DFT results

Formula; System; Method; Remark; Energy relative to 0.75 perovskite SrTiO3 + 0.375 rutile TiO2 [meV per formula unit]
perovskite SrTiO3 with 1 Ti for Sr and 1 Sr vacancy in 8 formula units; lowest arrangement found, stress-free; r2SCAN+rVV10; not checked against measurements; 335.6